We ran ωB97X-D3(BJ) on gaseous Ni(C2H4)(CO)2⁻ (doublet, anion of: dicarbonyl(ethylene)nickel) and found that its Ni Hirshfeld charge is -0.15 e, its sum of Hirshfeld atomic charges over the ethylene ligand is -0.26 e, its Hirshfeld charge q(CO) of each carbonyl ligand is -0.29 e, its Hirshfeld ρ_s(Ni) is 0.18, its Hirshfeld spin population on the ethylene ligand is 0.12 and its Hirshfeld spin per CO is 0.35.